DFT results

orthorhombic yttrium indium telluride Y3InTe2 (space group Immm, No. 71)
functional: r2SCAN+rVV10
colour CIELAB (L*): 68
colour CIELAB (a*): -1
colour CIELAB (b*): 5
colour CIELAB (C*): 5

orthorhombic Sc-Pd compound Sc5Pd2 (space group Ibam, No. 72)
functional: DFT (r2SCAN)
colour CIELAB (L*): 75
colour CIELAB (a*): 1
colour CIELAB (b*): 6
colour CIELAB (C*): 6

Ba3Rh4In4 (space group I-43m)
functional: DFT (r2SCAN)
colour CIELAB (L*): 73
colour CIELAB (a*): 0.00
colour CIELAB (b*): -4
colour CIELAB (C*): 4

tetragonal Ba-Mg-Zn-Sn compound Ba2Mg3ZnSn4 (space group P-4m2, No. 115)
functional: DFT (r2SCAN)
colour CIELAB (L*): 77
colour CIELAB (a*): -3
colour CIELAB (b*): -5
colour CIELAB (C*): 6